DFT results

## Pd5TlP (space group P4/mmm)
r²SCAN results
volume: 15.9 Å³/atom

## willemite (zinc silicate)
r2SCAN+rVV10 results
energy of formation: -2.29 eV/atom
experiment: formation enthalpy -1636.7 kJ/mol (298 K)

## thenardite (sodium sulfate)
r²SCAN results
electronic permittivity: 2.21

## BiTe2 (space group P-3m1, #164)
vdW-DF3-opt2 results
density: 7.58 g/cm³
energy above competing phases: 53 meV/atom
states at Fermi level: 0.52 per eV per atom

## KInI2 (space group R-3m, #166)
HSE results
calculated least direct gap: 3.20 eV

## Zr3AlC2 MAX phase
r²SCAN results
width of the hyperbolic range of photon energy: 0.00 eV
chroma C*: 1
lightness L*: 73
redness a*: -1
yellowness b*: 0.00
least plasma energy over polarisations: 1.73 eV

## LiAlTe2 (space group I-42d), wavelength: 1064
at 1064 nm, r2SCAN carried to HSE06's gap by Miller's rule results
phase-matched effective d at 1064 nm in the best direction: 0.00 pm/V
phase-matched d²/n³ at 1064 nm: 0.00 pm²/V²
powder's d at 1064 nm: 17.82 pm/V
largest d for like polarisations at 1064 nm: 24.35 pm/V

## MgHgIn (space group P4mm), wavelength: 300, thickness: 10
GGA-PBEsol results
least plasma energy over polarisations: 7.40 eV
ratio of the second-greatest to the greatest of the three principal plasma energies: 1
reflectance at 300 nm: 84 %
plasmonic quality −ε1/ε2 at 300 nm: 3.54
lightness L*: 95
redness a*: 0.00

## ScZr2O5Br (space group P21/c, #14)
r2SCAN+D4 results
remark: without LO-TO splitting
top optical phonon: 816 cm-1

## LiLaBi2 (space group P4/nmm, #129)
GGA-PBEsol results
phonon-limited resistivity at 300 K along the best direction: 20.82 μΩ cm
ratio of the highest to the lowest resistivity by direction: 4.90
phonon-limited resistivity at 77 K by Ziman's formula: 6.17 μΩ cm
rise of the phonon-limited resistivity with temperature at 300 K: 0.34 % per K
Drude lifetime of the electrons at 300 K: 8.9 fs
plasma energy in PBEsol: 4.39 eV

## alpha-gallium telluride
HSE results
calculated band gap: 1.68 eV
experiment: band gap 1.7 eV (monoclinic)

## NiP8 (space group P1, #1)
r²SCAN results
density: 3.12 g/cm³
energy above competing phases: 115 meV/atom
cohesive energy: 3.56 eV/atom

## Li4Mg2GaAl (space group P-4m2, #115)
GGA-PBE results
net moment: 0.00 μB/atom

## anti-NiAs-type niobium nitride
r²SCAN results
width of the hyperbolic range of photon energy: 0.16 eV
chroma C*: 4
lightness L*: 73
redness a*: 2
yellowness b*: -4
least plasma energy over polarisations: 2.91 eV

## Tl5Te2Br (space group I4/mcm, #140)
r²SCAN results
volume: 34.2 Å³/atom

## PdGeSe (space group Pca21)
HSE results
calculated band gap: 0.08 eV

## Pt3BiP (space group P4mm, #99)
GGA-PBEsol results
net moment: 0.00 μB/atom

## Ta7O15 (space group I-4m2)
r2SCAN+rVV10 results
net moment: 0.00 μB/atom

## Sr2GaHf2N5 (space group P3m1, #156)
r2SCAN+rVV10 results
density: 8.17 g/cm³
cohesive energy: 5.86 eV/atom

## BaSrPt (space group Pnma)
r2SCAN, for the best-conducting or the mean polarisation results
energy of the lowest plasmon for the best-conducting or the mean polarisation: 6.74 eV

## Y2NiC2 (space group I4/mmm, #139)
r²SCAN results
density: 5.47 g/cm³
energy above competing phases: 137 meV/atom
cohesive energy: 5.96 eV/atom
states at Fermi level: 0.25 per eV per atom

## NaCl-type magnesium selenide
r²SCAN results
energy of formation: -1.46 eV/atom
experiment: formation enthalpy -272 kJ/mol, or -1.41 eV/atom (NaCl type (B1), 298 K)

## Rb2HgF4 (space group I4/mmm, #139)
r2SCAN+rVV10 results
energy of formation: -2.41 eV/atom

## HfSeS2 (space group P-1)
a calculation of effective masses (r2SCAN on HSE06+D3's structure, without spin-orbit coupling) results
hole mass in the lightest direction: 0.45 mₑ
hole mass in the heaviest direction: 3.40 mₑ
holes' distance to the next band at their edge: 0.18 eV
electrons' least distance to the next band, among the states near their edge: 0.06 eV
holes' least distance to the next band, among the states near their edge: 0.02 eV
distance from the electrons' edge to the other spin's: 0.00 eV